First-principles data

HgCsBr₃ (space group No. 152) by r2SCAN, of the electrons alone → double refraction 0.046, refractive index 1.999